Simulation summary

## N$_4$TiW$_3$(1 0 0) surface (space group Imm2), film 7.1 angstroms in thickness
HSE12s results
D(E) averaged from about 0.2 eV below to about 0.2 eV above E$_F$: 0.289 states/eV per atom

## AlC$_2$Nb$_4$Si(11$\bar{2}$0) surface (space group P$\bar{6}$m2), film 4.7 angstroms in thickness
r2SCAN results
D(E) averaged from about 0.2 eV below to about 0.2 eV above E$_F$: 0.415 states/eV per atom

## C54 titanium digermanide(0 0 1) surface (space group Fddd), film 6.5 angstroms in thickness
r²SCAN+rVV10 results
D(E) averaged from about 0.2 eV below to about 0.2 eV above E$_F$: 0.971 states/eV per atom

## AsW (space group I4$_1$md)
LDA results
D(E) averaged from about 0.2 eV below to about 0.2 eV above E$_F$: 0.652 states/eV per atom
Fermi-surface average of v$_F$: 3.982 10⁵ m/s

## NbPtSi (space group Pnma), (001) surface, 14.7 Å film
r²SCAN+rVV10 results
D(E) averaged from about 0.2 eV below to about 0.2 eV above E$_F$: 0.628 states/eV per atom

## Co$_4$FeNi$_4$ (space group I4/mmm)
PBEsol+SOC results
D(E) averaged from about 0.2 eV below to about 0.2 eV above E$_F$: 1.043 states/eV per atom
max. atomic spin moment m$_s$: 2.632 μ_B
max. abs. orbital moment on a single atom: 0.076 μ_B

## Al$_5$Ni$_3$Pt$_2$(1 1 0) surface (space group P4/mmm), film 8.3 angstroms in thickness
BLYP results
D(E) averaged from about 0.2 eV below to about 0.2 eV above E$_F$: 0.444 states/eV per atom

## Ca2Pd4InSn, (10-10) film, about 8 Å thick
r2SCAN results
D(E) averaged from about 0.2 eV below to about 0.2 eV above E$_F$: 0.455 states/eV per atom

## InLa$_3$Ru (space group P6$_3$/mmc)
r2SCAN results
D(E) averaged from about 0.2 eV below to about 0.2 eV above E$_F$: 0.528 states/eV per atom

## Co$_2$C (dicobalt carbide) (space group Pnnm)
BEEF-vdW results
D(E) averaged from about 0.2 eV below to about 0.2 eV above E$_F$: 0.935 states/eV per atom

## CSV$_2$ (space group R$\bar{3}$m)
HSE06 results
D(E) averaged from about 0.2 eV below to about 0.2 eV above E$_F$: 0.413 states/eV per atom
Fermi-surface average of v$_F$: 4.498 10⁵ m/s

## HfPd$_4$Pt$_3$ (space group Immm)
HSE06 results
D(E) averaged from about 0.2 eV below to about 0.2 eV above E$_F$: 0.511 states/eV per atom